DFT results

HISS predicts that a substitutional vanadium impurity at the gallium site in beta-gallium oxide (6-fold O-coordinated Ga site, mean distance 2.00 Å, total magnetic moment 1 μB for q = +1 and 2 μB for q = 0) (remark: the host also self-traps holes; such values missed their lab check) has an emission FWHM at 0 K for hole capture in charge state 0 of 0.60 eV.

rev-vdW-DF2 on r2SCAN+rVV10 geometries gives one triplet O2 molecule in amorphous phase of Sc2O3 (lowest-energy solute site in one amorphous cell, centred 1.01 Å from the nearest atom of the solute-free host, minimum solute–host separation r(O–Sc) = 2.21 Å) (remark: not checked against measurements; a learned potential made the glass; bonds of the glass change; the search can miss sites where the gas takes an electron or reacts; the gas is partly an ion, which semilocal DFT favours; some of the gas's spin passes to the glass) an energy of solution from the gas phase (negative if energetically favourable) of 1.33 eV.